Compound; Symmetry; Theory; Surface energy [J/m²]
Mn₂Ga₂Se₅(0001) slab; No. 164; r2SCAN+rVV10; 0.13